Simulation summary

formula & space group & method & result \\
\hline
YbRhGe & Pnma & DFT (r2SCAN) & cell volume per atom 18.4 Å³ per atom \\
Li2AcPO & Cmcm & hybrid DFT (HSE06) & theoretical E_gap 0.95 eV \\
CuTe (copper monotelluride) & P-3m1 & r²SCAN+rVV10 & CIELAB lightness L* 73; redness (a*) -2; CIELAB yellow-blue coordinate b* 19; chroma C* 19 \\
GaCrSe3 & Pnma & DFT (r2SCAN) & stiffness coefficient c11 46.1 GPa; stiffness coefficient c12 17.5 GPa; stiffness coefficient c13 29.3 GPa; stiffness coefficient c22 107 GPa; stiffness coefficient c23 14.1 GPa; stiffness coefficient c33 55.2 GPa \\